First-principles data

formula, symmetry, system, observed, method, remark, calculated band gap [eV]
rhombohedral tellurium, "R-3, no. 148", 0.5 GPa, "Te (hexagonal, P3121) at ambient pressure: band gap 0.33 eV", PBEsol+D3, -, 0.59
triclinic C3H5N9, "P-1, no. 2", +1% (001) biaxial strain, -, HSE06+D3, -, 4.65
triclinic C4H5N3O5, "P-1, no. 2", 3 GPa, -, LDA, -, 2.39
WMoRuCo5, C2, -, -, r²SCAN, -, 0.00
marcasite ferrous disulfide, "Pnnm, no. 58", "+2.4% strain along the [010] axis, no transverse cell relaxation", -, HSE06, -, 2.21
Ga3As2Sb, P-3m1, -, -, HSE06, -, 0.00
HgZn2Cd2STe4, P1, P1 order with 56% unlike pairs, -, mBJ, -, 1.58
Ga6TeSe2S3, P3m1, +0.5% uniaxial strain along [1-100], -, r2SCAN+D3(BJ), -, 0.42
Pd4CuNiIn6, I4/mmm, -, -, HSE06, -, 0.00
tetragonal gallium aluminum antimonide GaAl4Sb5, "I-4m2, no. 119", -, "Al0.8Ga0.2Sb (alloy, F-43m): band gap 1.49 eV (300 K, cast ingot, p-type 8.6e17 to 2.8e18 cm-3, optical)", SCAN, -, 1.06
monoclinic silver cadmium sulfide Ag2CdS2, "P21/c, no. 14", -, -, HSE06, -, 1.18
CoPt7, I4/mmm, -, -, PBEsol+DMFT, -, 0.00
monoclinic C6H6S6, "P21/c, no. 14", 3 GPa, -, HISS, -, 3.81
rhombohedral Nb2Fe3Mo intermetallic, "R-3m, no. 166", -, -, HSE06, -, 0.00
tetragonal Bi3S3O2, "I4/mmm, no. 139", -, -, r2SCAN-L, -, 0.46
tetragonal Hf2ZrSiO8, "P-42m, no. 111", -, -, HSE12s, -, 5.95
cubic cobalt copper selenide Co4CuSe8, "F-43m, no. 216", -0.5% (111) biaxial strain, -, LDA, -, 0.00
monoclinic Hf3TaS2Te5Se, "Pm, no. 6", -1.5% (010) biaxial strain, -, rVV10, -, 0.00
La4Ni3PtO10, P-1, -, -, HSE06, -, 2.84
hexagonal calcium nickel silicide CaNi3Si2, "P6/mmm, no. 191", -, -, rMS-RPBEl, -, 0.00
cubic manganese cobalt silicide Mn2CoSi, "F-43m, no. 216", in the unit cell of Mn2CoZn, -, r²SCAN, -, 0.00
trigonal potassium plutonium chloride K2PuCl6, "P-3m1, no. 164", -, -, HSE06, -, 2.83
trigonal Sn2PtS3Se3, "P3m1, no. 156", 1.5 GPa, -, CAM-B3LYP, "doubtful: the step to a band edge, which was taken from another method's bands, may not hold here", 3.29
SrW2O6, C2/m, -, -, HSE06, -, 2.52
monoclinic hafnium tin carbide Hf3SnC4, "Pm, no. 6", -, -, HSE06, -, 0.00
hexagonal rubidium zirconium bromide RbZrBr3, "P63/mmc, no. 194", -, -, LDA, -, 0.00
cubic cobalt silicide Co3Si, "Pm-3m, no. 221", FM spin arrangement, "Co3Si (phase not stated): band gap 0 eV (metallic, no gap)", HSE06, -, 0.00
trigonal scandium gallium fluoride Sc2GaF9, "P-3m1, no. 164", -2.4% uniaxial strain parallel to [0001], -, BEEF-vdW, -, 6.47
rhombohedral Ag2CuAl4 intermetallic, "R-3m, no. 166", in the unit cell of Ni2CuAl4, -, vdW-DF, -, 0.00
CClN, Pmmn, on the lattice of CBrN, -, r2SCAN+D3(BJ), -, 6.38
tetragonal strontium gold germanide SrAu3Ge, "P4/nmm, no. 129", -, -, HSE06, -, 0.00
cubic ruthenium silver phosphide RuAgP, "F-43m, no. 216", -, -, SCAN, -, 0.00